r2SCAN+SOC run on CaB6 (Pm-3m), electrons (remark: The undoped crystal's own electrons and holes change the coefficient by 10 μV/K or more up to 10²⁰ per cm³ at 300 K, up to 10²⁰ at 600 K and up to 10²⁰ at 900 K, and the second set's often at heavier doping and lower temperature too. Those values, of which some even have their sign reversed, hang on the overlap, and on giving electrons and holes the same relaxation time. r2SCAN can close a real gap. HSE06 gives these bands a gap of 0.37 eV) finished: Seebeck coefficient α for a doping density of 1e+18/cm³ at 600 K = 17 uV/K, Seebeck coefficient α for a doping density of 1e+19/cm³ at 600 K = 7 uV/K, Seebeck coefficient α for a doping density of 1e+20/cm³ at 600 K = -70 uV/K, Seebeck coefficient α for a doping density of 1e+21/cm³ at 600 K = -39 uV/K
r²SCAN run on half-Heusler ZrRhBi, evaluated at temperature T = 300 K finished: median heat-carrier MFP = 88 nm, median group velocity vg of the heat carriers = 2.3 km/s, median phonon scattering time for heat-carrying modes = 34 ps
r2SCAN+U run on CrSnVO6 (P42nm), at 300 K finished: lattice thermal conductivity along the a axis within a single 100 nm grain = 5.6 W/m-K, phonon thermal conductivity in the b direction inside one 100 nm grain = 5.6 W/m-K, intragranular κ_lat along the c axis (grain size 100 nm) = 5.1 W/m-K
r²SCAN run on BPSe4 (I-4) finished: static relative permittivity = 8.5
r²SCAN run on Sr2ScGaS5 (Cmc21) (remark: without LO-TO splitting) finished: top zone-centre optical mode = 406 1/cm
r2SCAN+rVV10 and r2SCAN run on Sr4GeSe5 (I4) finished: phonon frequency ω of the mode with the highest Raman intensity = 190 1/cm, area percentage of the strongest Raman peak = 54, scattering efficiency of the strongest Raman line = 1100 ×10⁻⁹ per cm per sr, total Raman scattering efficiency = 2100 ×10⁻⁹ per cm per sr, average electronic dielectric constant = 5.78
r²SCAN run on Bi12NbO20 (I23) finished: closest Nb–O contact distance = 1.86 Å, closest Bi–O contact distance = 2.11 Å
r²SCAN run on Y2Zn17 (R-3m) finished: resistivity ρa at T = 300 K = 17 μΩ cm, ρ (I ∥ c) at 300 K = 15 μΩ cm